1. titanium arsenide (space group P63/mmc), +3% uniaxial strain along [11-20]: LDA mean atomic volume 17 Å³ per atom